Simulation summary

We ran HSE06 on Cu4TiTe4 [I-42m, #121] and found that its theoretical widest gap near the Fermi level is 1.588 eV and its theoretical gap between filled and empty levels is 1.588 eV.

We ran HSE06 on a nitrogen-on-oxygen substitution (NO) in pinchite (Hg5O4Cl2) (1 out of 16) and found that its theoretical widest gap near the Fermi level is 1.535 eV, its theoretical gap between filled and empty levels is 1.535 eV, its net spin moment of the cell is 1 μB and its largest spin moment on one atom is 0.772 μB.

We ran HSE06 on a neutral bismuth vacancy defect (VBi) (site 1 of 2) in SrBi2SnO6 [R3, #146] (30-site supercell) and found that its theoretical widest gap near the Fermi level is 1.486 eV, its theoretical gap between filled and empty levels is 0.469 eV and its largest spin moment on one atom is 0.150 μB.

When a neutral indium-on-sulfur antisite defect (InS) (site 2 of 4) in InGa3S4 [R3m, #160] (32-site supercell) is calculated with r²SCAN+D3(BJ) (remark: doubtful), the theoretical widest gap near the Fermi level is 0.374 eV.

When a neutral iodine-on-chlorine antisite defect (ICl) in NbCl2I2 [Immm, #71] (40-site supercell) is calculated with evGW@r²SCAN, the theoretical widest gap near the Fermi level is 2.267 eV and the theoretical gap between filled and empty levels is 2.267 eV.

We ran HSE06 on K2SrThSe4 [P2/m, #10] and found that its theoretical widest gap near the Fermi level is 2.813 eV and its theoretical gap between filled and empty levels is 2.813 eV.

We ran PBEsol on Hf substituting for K in KNbO3 [Amm2] (16.7% Hf) and found that its theoretical widest gap near the Fermi level is 2.283 eV and its theoretical gap between filled and empty levels is 0.000 eV.

We ran CAM-B3LYP on CdZn3SnO6 [R3m] and found that its theoretical widest gap near the Fermi level is 4.257 eV and its theoretical gap between filled and empty levels is 4.257 eV.

We ran r2SCAN on a silicon-on-arsenic substitution (SiAs) in NaAg2AsO4 [I-42m, #121] (1 out of 4) and found that its theoretical widest gap near the Fermi level is 0.797 eV and its theoretical gap between filled and empty levels is 0.079 eV.

We ran r²SCAN+D3(BJ)-ATM on KLa2TaO6 [R3, #146] and found that its theoretical widest gap near the Fermi level is 4.195 eV and its theoretical gap between filled and empty levels is 4.195 eV.

When a cesium-on-potassium substitution (CsK) in KH3O2 [P2_1/c, #14] (1 out of 8) is calculated with PBEsol, the theoretical widest gap near the Fermi level is 4.449 eV and the theoretical gap between filled and empty levels is 4.449 eV.

When an iron-on-aluminum substitution (FeAl) in monoclinic aluminum niobate [C2/m, #12] (Fe doping level: 25%) is calculated with r2SCAN, the theoretical widest gap near the Fermi level is 1.958 eV and the theoretical gap between filled and empty levels is 1.958 eV.

We ran HSE06 on a nitrogen-on-oxygen substitution (NO) (site 3 of 4) in CuInW2O8 [P2, #3] (1 out of 16) and found that its theoretical widest gap near the Fermi level is 0.750 eV, its theoretical gap between filled and empty levels is 0.466 eV, its net spin moment of the cell is 1 μB and its largest spin moment on one atom is 0.744 μB.

When a neutral cesium-on-strontium antisite defect (CsSr) in Cs2Sr2AsSb [P4mm, #99] (24-site supercell) is calculated with HSE06 (remark: doubtful: the k-mesh, or the interpolation on it, may be too coarse), the theoretical widest gap near the Fermi level is 0.995 eV.

We ran DD-RSH-CAM on a neutral As vacancy (site 4 of 5) in In2Al5P2As5 [Cm] (42-atom cell) (remark: doubtful) and found that its theoretical widest gap near the Fermi level is 0.533 eV, its theoretical gap between filled and empty levels is 0.533 eV and its net spin moment of the cell is 1 μB.

We ran BEEF-vdW on Rb2NaCrCl6 [Fm-3m, #225] and found that its theoretical widest gap near the Fermi level is 1.741 eV and its theoretical gap between filled and empty levels is 1.741 eV.

We ran LDA+U on a cobalt-on-zirconium substitution (CoZr) in zirconium germanate (ZrGeO4) [I4_1/a, #88] (Co doping level: 25%) and found that its theoretical widest gap near the Fermi level is 1.738 eV and its theoretical gap between filled and empty levels is 0.046 eV.

When a chromium-on-vanadium substitution (Cr_{V}) in CaV2O5 [Pmmn, #59] (1 out of 8) is calculated with HSE06 (remark: not the ground state; doubtful), the theoretical widest gap near the Fermi level is 2.183 eV.

When Y6ScInN8 [P2/m, #10] is calculated with HSE06, the theoretical widest gap near the Fermi level is 1.442 eV and the theoretical gap between filled and empty levels is 1.442 eV.

We ran HSE06 on an arsenic-on-sulfur substitution (AsS) (site 3 of 4) in BaAl4S7 [Pmn2_1, #31] (1 out of 14) and found that its theoretical widest gap near the Fermi level is 1.620 eV, its theoretical gap between filled and empty levels is 1.620 eV, its net spin moment of the cell is 1 μB and its largest spin moment on one atom is 0.394 μB.

We ran HSE06 on a strontium-on-rubidium substitution (SrRb) in Rb2PdH6 [Fm-3m, #225] (1 out of 8) and found that its theoretical widest gap near the Fermi level is 4.012 eV and its theoretical gap between filled and empty levels is 0.000 eV.

When W substituting for Se in Rb2SeCl6 [Fm-3m] (1 in 4) is calculated with r²SCAN+D3(BJ) (remark: doubtful: the run may have ended in a false, metastable or unconverged electronic or spin state), the theoretical widest gap near the Fermi level is 1.800 eV and the theoretical gap between filled and empty levels is 0.000 eV.

We ran rSCAN on CaMn2Bi2 [P-3m1] and found that its theoretical widest gap near the Fermi level is 0.452 eV and its theoretical gap between filled and empty levels is 0.452 eV.

When Cd substituting for Ir in K2NaIrH6 [Fm-3m] (1 in 4) is calculated with DD-PBE0, the theoretical widest gap near the Fermi level is 2.510 eV, the theoretical gap between filled and empty levels is 0.000 eV, the net spin moment of the cell is 1 μB and the largest spin moment on one atom is 0.068 μB.

We ran PBEsol on a neutral tellurium-on-cadmium antisite defect (TeCd) (site 1 of 3) in Mg3Cd3S2Te4 [P1, #1] (36-site supercell) and found that its theoretical widest gap near the Fermi level is 0.825 eV and its theoretical gap between filled and empty levels is 0.825 eV.

When Rb2TlInO4 [P2/m, #10] is calculated with PBEsol, the theoretical widest gap near the Fermi level is 1.219 eV and the theoretical gap between filled and empty levels is 1.219 eV.

When Cd3Zn3S4Se2 [P1, #1] is calculated with HSE06, the theoretical widest gap near the Fermi level is 2.276 eV and the theoretical gap between filled and empty levels is 2.276 eV.

We ran HSE06 on a sulfur-on-oxygen substitution (SO) (site 1 of 2) in YGe2TaO8 [I-4m2, #119] (S doping level: 12.5%) and found that its theoretical widest gap near the Fermi level is 3.632 eV and its theoretical gap between filled and empty levels is 3.632 eV.

When neutral oxygen in an interstitial position (O_{i}) in In8P3As5 [R3m, #160] (48-site supercell) is calculated with HSE06, the theoretical widest gap near the Fermi level is 0.699 eV and the theoretical gap between filled and empty levels is 0.699 eV.

When Cd5RuTe6 [P1, #1] (pair in the close arrangement) is calculated with HSE06, the theoretical widest gap near the Fermi level is 0.330 eV and the theoretical gap between filled and empty levels is 0.330 eV.

In the lab, undoped BaMoO4 (scheelite, I41/a) shows an optical gap of 4.47 eV (powder, ball-milled 30 min at 850 rpm, crystallite size 27 nm, UV-Vis absorption). We ran r²SCAN+rVV10 on a gallium-on-molybdenum substitution (GaMo) in scheelite-type barium molybdate (Ga doping level: 12.5%) and found that its theoretical widest gap near the Fermi level is 3.038 eV and its theoretical gap between filled and empty levels is 0.360 eV.

We ran PBEsol on Nb substituting for Ta in K3TaSeTe3 [R3m] (1 in 4) and found that its theoretical widest gap near the Fermi level is 1.176 eV and its theoretical gap between filled and empty levels is 1.176 eV.